## cadmium diiodide, two-dimensional (2D) nanosheet
DFT (PBEsol) results
average in-plane Young's modulus Y2D: 24.67 N/m